DFT results

Ru(dmpd) adsorbed on Ru(10-15), dmpd: 2,4-dimethylpentadienyl by r²SCAN+rVV10//rev-vdW-DF2 (remark: the same calculation in rev-vdW-DF2 missed its lab check) -> energy of formation from Ru(s), CH₄(g) and H₂(g) 4.25 eV
α-cristobalite SiO2(101) with 4.9 single silanols per nm², reaction O-H* + SiMe3(OEt) → O-SiMe3* + EtOH (first ligand exchange), 1.63 nm² cell by RPBE//r²SCAN+rVV10 (remark: not checked against measurements) -> reactant adsorption energy (negative if bound) 0.04 eV, energy change on going from the separated reactants to the separated products -0.04 eV, reaction energy from separated reactants to adsorbed products, before desorption -0.23 eV, E_des (product) 0.19 eV
polar o-phase (Pca21) ZrO₂ (111) film with 2 layers of metal ions and vacuum on both sides, polar axis c, with 4 H2O taken up on each face per 46 Å² cell by one-shot HSE06 on r²SCAN+rVV10 orbitals and geometries (remark: not checked against measurements; some molecules are loosely bound and turn easily; sensitive to the arrangement of H; the k-mesh can miss a band edge) -> ionization energy at the positive polar face 6.56 eV, IP (P⁻ surface) 6.86 eV, EA of the positively polarized surface 0.86 eV, electron affinity (EA) on the face with negative polarisation charge 1.16 eV, calculated electronic band gap (counting any surface states) 5.70 eV
rupture of the Si–N linkage of Si(NHSiH₃)₂F–NHSiH₃ (a molecular model of silicon nitride) by HF and H₃O⁺ acting together in water, 3 further explicit waters, etchant at 1 mol/L, its parts already together, associative path by DLPNO-CCSD(T)/CBS//B3LYP-D4 plus ωB97M-V/SMD solvation (remark: this method missed its lab check) -> G_rel of the reactant complex (RC) at 25 °C, with the infinitely separated reactants set to zero 20.5 kJ mol⁻¹, relative Gibbs energy of TS1 (Si-F formation, 25 °C, separated reactants taken as zero) 32.3 kJ mol⁻¹, Gibbs energy change from the separated reactants to the first intermediate (adduct) at 25 °C -10.9 kJ mol⁻¹, Gibbs free energy of the second intermediate (adduct) relative to the separated reactants at 25 °C -11.7 kJ mol⁻¹, G(TS2) − G(separated reactants) for H transfer at 25 °C -10.8 kJ mol⁻¹, free energy of adduct intermediate IM3 with respect to the isolated reactants at 25 °C -29.0 kJ mol⁻¹
Si in place of one W atom 1.2 Å below the Si-terminated tetragonal WSi2(112) surface, Si relaxes off the site by rev-vdW-DF2 (remark: this method missed its lab check on pure metals) -> substitution energy of Si for W relative to bulk Si and bulk W 2.66 eV, energy of the impurity at this site relative to the same kind of site 5.1 Å deep (negative means more stable here) -0.84 eV
amorphous indium zinc oxide with an atomic In:Zn ratio of 1:5, In atom (neighbours O at 2.08, 2.10, 2.14, 2.16 and 2.25 Å; nearest metal In at 3.16 Å; 2.79 Å from the defect) at interstitial H (charge +1; as a hydroxyl; nearest metals Zn at 2.4 Å, In at 2.8 Å, Zn at 2.8 Å, Zn at 2.8 Å and In at 2.9 Å) by r2SCAN (remark: not checked against measurements; a learned potential made the glass; includes a lasting rearrangement of the glass; without the cell's charged background, about 0.2 eV higher per unit of positive charge; with the core hole its sign may differ) -> initial-state In 1s core-level shift (CLS) from the mean In binding energy in the defect-free film -0.07 eV, In 1s BE shift (initial state only, same atom, defective minus pristine) -0.20 eV
the reaction Ti(NH)F4* → TiF4* + NH* on N/Ti-terminated TiN(100) by r²SCAN+rVV10//rev-vdW-DF2 (remark: the same calculation in rev-vdW-DF2 missed its lab check; the barrier may be too low, as DFT didn't follow the whole path) -> ETS − EIS, with the adsorbed reactant as initial state 2.38 eV
CH₂NH₂ on Co(0001) by rev-vdW-DF2 -> net charge of the adsorbed species by Bader analysis -0.18 e, ΔΦ_ads at an area of 0.85 nm² per adsorbate -1.15 eV, ω_max of the adsorbate (harmonic) 3436 cm-1
an adatom of W on free-standing monolayer 2H-MoS2 by rev-vdW-DF2 (remark: the same atoms are lower as another defect; not checked against measurements) -> binding energy of the free neutral atom to the sheet (positive if bound) 3.07 eV
monoclinic HfO₂ in P2₁/c, C interstitial defect, charge +1, spin 1/2, about C1 symmetry, nucleus: O with 4 Hf at 2.08 to 2.24 Å, 2.54 Å from the atom with the most spin by r²SCAN on HSE06 geometries (remark: in a test radical the isotropic part was over 25% off the all-electron value) -> isotropic ¹⁷O hyperfine constant A_iso -18.9 MHz, ¹⁷O axial hyperfine parameter b with A∥ = a + 2b -3.25 MHz
splitting of CH₃NH₂* into CH₃* and NH₂* on the silicon-terminated (021) face of ZrSi₂ (c the shortest axis, b the longest) by rev-vdW-DF2 -> TS C···N distance (bond cleavage) 2.25 angstrom, magnitude of the imaginary frequency at the transition state in the rigid-slab approximation 542 cm-1, transition-state net Bader charge of the adsorbate -0.51 e, ZPE difference between transition state and initial state -0.19 eV
WC-type NbN, r2SCAN structure by r2SCAN -> mean Fermi velocity vF 3.09 ×10⁵ m/s
amorphous In-Ga-Zn oxide (In:Ga:Zn = 1:2:1), O vacancy (charge +1; the missing O was bonded to 1 In, 1 Ga and 1 Zn; nearest metals In at 1.9 Å, Zn at 2.0 Å, Ga at 2.7 Å, Zn at 3.4 Å and Ga at 3.5 Å) by HSE06 on r²SCAN geometries (remark: not checked against measurements; a learned potential made the glass; it may ionize in a larger cell; this form is never the stable one in HSE06) -> standard deviation of the full EPR spectrum due to In, Ga and H hyperfine splittings 422.4 mT, rms EPR linewidth ΔB_rms (whole pattern, In, Ga and H hyperfine structure, top-contributing nucleus left out) 13.5 mT, spin-density participation ratio normalised to a cell of about 170 atoms 0.035
amorphous InGaZnO₄ generated with a cooling rate of 3 K/ps, O atom (bonded to 2 In and 1 Ga; 3.25 Å from the defect) at an O vacancy holding one H (charge +1; as H on metal; the missing O was bonded to 2 In and 1 Zn; nearest metals Zn at 1.8 Å, In at 2.1 Å, In at 2.1 Å, Ga at 3.3 Å and Zn at 3.5 Å) by r2SCAN (remark: not checked against measurements; a learned potential made the glass; without the cell's charged background, about 0.2 eV higher per unit of positive charge; with the core hole its sign may differ) -> initial-state O 1s core-level shift (CLS) from the mean O binding energy in the defect-free film 0.04 eV, O 1s BE shift (initial state only, same atom, defective minus pristine) 0.00 eV
defect complex of an oxygen vacancy and an added chlorine atom near the a-HfO₂/a-In₂O₃ heterointerface, 2.4 Å into the amorphous In2O3 from interface 1 by HSE06 (remark: one site in one model; the glass itself may hold the carrier; includes a wider rearrangement of the stack; this method missed its lab check) -> E(+3/+1) − EV, with EV of amorphous In₂O₃ 1.11 eV
N on O's site in amorphous In-Ga-Zn oxide (In:Ga:Zn = 3:2:1), at an O site originally bonded to Ga at 1.88 Å, Ga at 1.89 Å, In at 2.25 Å, In at 2.29 Å by HSE06 (relaxed in HSE06) (remark: a learned potential made the glass; not checked against measurements, and a related check on crystals missed; one site in one model) -> defect correlation energy U_eff -0.39 eV
hydroxylated (0001) surface of wurtzite ZnO with 5.6 nm⁻² bridging OH, after Cl-for-OH exchange of 0.9 nm⁻², 1.08 nm² cell by r²SCAN+rVV10 (remark: a rebuilt layer, which a real surface needn't reach; the polar slab has an unscreened field) -> shift of the vacuum level from the unmodified surface, relative to the potential deep in the slab 0.74 eV
3C-SiC, N–vacancy defect pair (N(C)–V(C)), 3C polytype, charge 0, spin 1/2, about Cs symmetry, nucleus: N with 3 Si at 1.79 to 1.80 Å, part of the defect, 3.63 Å from the atom with the most spin by PBEsol on HSE06 geometries -> ¹⁴N isotropic hyperfine coupling constant -1.30 MHz, dipolar hyperfine coupling T of ¹⁴N (A∥ = A_iso + 2T) -0.05 MHz, ¹⁴N quadrupole coupling constant e²qQ/h -1.81 MHz, Voronoi spin population of the atom -0.001 electrons
In-Ga-Zn oxide (amorphous, 4:2:3 metal atomic ratio), O atom (bonded to 4 In; 2.87 Å from the defect) at an O vacancy holding one H (charge +1; as H on metal; the missing O was bonded to 2 In and 1 Zn; nearest metals In at 2.0 Å, Zn at 2.1 Å, In at 2.1 Å, Ga at 3.5 Å and In at 3.5 Å) by HSE06 on r²SCAN geometries (remark: such values missed their lab check; a learned potential made the glass) -> ¹⁷O quadrupolar coupling constant C_Q 2.55 MHz
adsorbed MoO₂F₂ on Mo(110) with preadsorbed B at 23.2 atoms/nm², 1.12 nm² cell by r²SCAN+rVV10//rev-vdW-DF2 (remark: the same calculation in rev-vdW-DF2 missed its lab check on clean surfaces) -> binding energy to the surface (negative if bound) -0.47 eV
diamond cubic Si in Fd-3m, interstitial Y, net spin 0 μB at charge +3 and 1 μB at charge +2 by HSE06 -> ΔQ in the one-dimensional configuration coordinate diagram (+3/+2) 0.79 amu^½ Å, maximum atomic displacement between charge states +3 and +2 0.04 angstrom
gaseous P(NH2)2, name: diamidophosphorus by ωB97M-V//ωB97X-D3(BJ) -> P 3p character of the excess-electron orbital in the relaxed anion 93 %, H 1s character of the excess-electron orbital in the relaxed anion 5 %, RMS radius of the excess-electron orbital in the relaxed anion 1.7 angstrom
zincblende Si₀.₅Ge₀.₅ in F4̄3m, H interstitial defect, an ordered alloy, net spin 0 μB at charge +1 and 1 μB at charge 0, in a metastable form at charge 0 by HISS (remark: one charge is never the lowest (negative U); such values missed their lab check) -> Eem for electron capture at q = +1 (vertical, if radiative) 0.22 eV, E_abs for electron photoemission to the conduction band from q = 0 (vertical) 0.42 eV, photon energy of vertical emission on hole capture at charge 0, if radiative 0.94 eV, vertical photoionization energy for hole emission from charge state +1 1.14 eV
amorphous In-Ga-Zn oxide (In:Ga:Zn = 1:3:2), O atom (bonded to 3 Ga; 2.53 Å from the defect) at interstitial H (charge -1; as a hydroxyl; nearest metals Zn at 2.3 Å, Ga at 2.4 Å, Ga at 2.4 Å, In at 2.8 Å and In at 3.2 Å) by r2SCAN (remark: such values missed their lab check; a learned potential made the glass; metals trap two of the electrons, and in HSE06 such forms are almost never as stable as charge +1; includes a lasting rearrangement of the glass) -> ¹⁷O quadrupolar coupling constant C_Q 4.03 MHz, asymmetry parameter of the nuclear quadrupole interaction 0.77